Computed values

Calculations on vacancy-mediated osmium diffusion in Hf [P6<sub>3</sub>/mmc] (substitutional on the Hf site, paired with V_Hf) with r²SCAN yield a μ(Os) in the lowest-energy state of 0 μB, a relaxation volume in the lowest-energy state of -18.9 Å3 and a nearest osmium-hafnium separation in the lowest-energy state of 2.72 Å.